Calculated properties

rev-vdW-DF2 run on (101̄0) trigonal Ca2 In6 Mg1 surface in P3̄m1, No. 164, film thickness 11.1 Å finished: E_vac − EF = 3.6 eV
r²SCAN run on (110) tetragonal Ni1 Rh8 surface in I4/mmm, No. 139, film thickness 16.9 Å finished: density of states within about 0.2 eV of the Fermi energy = 1.583 states/eV per atom
PET-MAD-S 1.6 (machine-learned potential) run on monoclinic In2 Mg5 Sn2 in C2/m, No. 12 finished: lowest zone-center optical phonon frequency (negative if imaginary) = 61.90 cm-1
PET-OMAD-S (machine-learned potential) run on orthorhombic Ag1 Pd6 Zn2 in Fmmm, No. 69 finished: shear modulus (VRH average) = 50.42 GPa, VRH-averaged elastic modulus E = 137.6 GPa, ν (Hill average) = 0.364, polycrystalline P-wave velocity = 4.586 km/s, transverse acoustic velocity vT in polycrystalline form = 2.119 km/s, Debye temperature from elastic constants = 292.0 K
HSE06 run on tetragonal Na₃TaS₄ (sodium tetrathiotantalate) in I4̄2m, No. 121, (100) surface plane, film thickness 15.4 Å finished: calculated VBM–CBM gap = 2.8 eV
PET-OMat-S (machine-learned potential) run on SrAu2SnSe4 in I222 finished: lowest zone-center optical phonon frequency (negative if imaginary) = 23.06 cm-1
LDA run on trigonal Te6 Ti2 Zr1 in P3̄1m, No. 162, Mo_{Ti} center, 1-in-6 replacement finished: density of states within about 0.4 eV of the Fermi energy = 0.563 states/eV per atom
PET-OMAD-S (machine-learned potential) run on CsPdBr3 in C2/c finished: shear modulus (VRH average) = 4.77 GPa, VRH-averaged elastic modulus E = 12.28 GPa, ν (Hill average) = 0.288, polycrystalline P-wave velocity = 1.846 km/s, transverse acoustic velocity vT in polycrystalline form = 1.006 km/s, Debye temperature from elastic constants = 103.4 K
HISS run on Ga2TeSe, neutral Ga-on-Te antisite in a sheet, 32-atom cell finished: calculated largest eigenvalue gap in the neighborhood of the Fermi level = 0.776 eV, calculated ε(lowest unoccupied) − ε(highest occupied) = 0.676 eV, net spin magnetic moment per cell = 1 μ_B, largest local magnetic moment (spin contribution) = 0.141 μ_B
r²SCAN run on Ir2NiCu2Al5 in Amm2, (010) surface, 4.2 Å film finished: avg. NN distance rNN = 2.510 Å, z_max − z_min of the slab's atomic positions = 2.569 Å, shortest interatomic distance d_min = 2.445 Å
GGA-PBEsol run on tetragonal Mn2 Nb1 Ta3 in P4/mmm, No. 123 finished: K0 = 231 GPa
GGA-PBEsol run on tetragonal Hf1 Ni1 Si2 Ti1 in I4̄m2, No. 119 finished: volume per atom = 15 Å³ per atom
r²SCAN run on orthorhombic Au6 Bi1 Sb3 Sn2 in Amm2, No. 38 finished: formation energy = 0.0 eV/atom
r2SCAN+SOC run on PtCu2Al in I-4m2, neutral Pt vacancy, 32-atom cell finished: density of states within about 0.4 eV of the Fermi energy = 0.335 states/eV per atom
r2SCAN+rVV10 run on (110) orthorhombic Ga1 Hf2 Zn2 surface in Cmmm, No. 65, film thickness 8.0 Å (remark: doubtful: it includes the strain energy of another functional's geometry) finished: surface energy = 2.4 J m-2
HSE06+D3 run on rhombohedral H2 I1 La1 in R3̄m, No. 166, atomically thin sheet, 2L finished: me* = 1.05 m₀